DFT results

| Compound | Symmetry | Case | Functional | Remark | Result |
|---|---|---|---|---|---|
| ZrTiSb2Br2 | - | sheet, on the lattice of ZrTiAs2Br2 | PBE | - | mean distance to the nearest neighbour 2.707 Å; height between the outermost atoms 3.862 Å; mean distance from the Sb site to its 3 nearest neighbours 2.864 Å |
| PbGa$_{2}$H$_{2}$ | No. 164 | - | PBEsol | doubtful | mean distance to the nearest neighbour 1.869 Å |
| Ba$_{2}$CaTi$_{3}$O$_{9}$ | No. 38 | biaxially strained by +1.5% in the (001) plane, cell otherwise fixed | PBE | - | mean distance to the nearest neighbour 2.041 Å; shortest distance from O to its first shell of neighbours 1.829 Å; longest distance from O to its first shell of neighbours 2.021 Å |
| ordered Mg$_{0.5}$Zn$_{0.5}$O | No. 8 | strained +1.5% in shear between [100] and [010] | PBE | - | mean distance to the nearest neighbour 1.990 Å; shortest distance from Zn to its first shell of neighbours 1.994 Å; longest distance from Zn to its first shell of neighbours 2.022 Å |
| In2S3 | R-3m | on the lattice of Sb2S3 | PBE+D3(BJ) | - | mean distance to the nearest neighbour 2.607 Å; mean distance from the In site to its 6 nearest neighbours 2.702 Å |
| TiMoN$_{2}$ | No. 187 | biaxially strained by -3% in the (10$\bar{1}$0) plane, cell otherwise fixed | PBEsol | - | mean distance to the nearest neighbour 2.091 Å; shortest distance from Ti to its first shell of neighbours 2.102 Å; longest distance from Ti to its first shell of neighbours 2.113 Å |
| GaAs | P63mc | on the lattice of InAs | PBE | - | mean distance to the nearest neighbour 2.669 Å; mean distance from the Ga site to its 4 nearest neighbours 2.673 Å |
| CoCl2 | - | sheet, +2% uniaxial strain in its plane, at right angles to a shortest lattice vector, other dimensions held | PBE | - | mean distance to the nearest neighbour 2.442 Å; height between the outermost atoms 2.624 Å; shortest distance from Cl to its first shell of neighbours 2.442 Å; longest distance from Cl to its first shell of neighbours 2.467 Å |
| Ta$_{3}$VO$_{10}$ | No. 6 | biaxially strained by +2% in the (001) plane, cell otherwise fixed | PBE | - | mean distance to the nearest neighbour 1.858 Å; shortest distance from V to its first shell of neighbours 1.604 Å; longest distance from V to its first shell of neighbours 1.772 Å |
| ordered Ge$_{0.2}$Si$_{0.8}$C | No. 82 | uniaxially strained by -3% along [110], zero transverse strain | PBEsol | - | mean distance to the nearest neighbour 1.872 Å; shortest distance from C to its first shell of neighbours 1.860 Å; longest distance from C to its first shell of neighbours 1.967 Å |
| SnPb$_{3}$ | No. 115 | at the lattice parameters of GePb$_{3}$ | PBE | - | mean distance to the nearest neighbour 2.912 Å; mean distance from the Sn site to its 4 nearest neighbours 2.899 Å |
| CdCuO2 | P3m1 | +2.4% uniaxial strain along [0001], other dimensions held | PBEsol | - | mean distance to the nearest neighbour 2.036 Å; shortest distance from O to its first shell of neighbours 1.923 Å; longest distance from O to its first shell of neighbours 2.224 Å |